First-principles data

| Formula | Symmetry | System | Functional | Result |
|---|---|---|---|---|
| SnMnCa | P4/nmm, tetragonal | in the CaRhSn lattice | hybrid DFT (HSE06) | calculated band-gap energy 0.0 eV |
| PbSn5Se6 | C2/m | - | hybrid DFT (HSE06) | average volume per atom 28 Å³/atom |
| GaAuSe<sub>2</sub> | I-42d, tetragonal | - | optB88-vdW | highest Gamma-point phonon wavenumber of the calculated cell 217.2 cm-1 |
| HRhO<sub>2</sub> | Pmn2<sub>1</sub>, orthorhombic | - | DFT (LDA) | ΔE<sub>f</sub> -1.1 eV atom⁻¹ |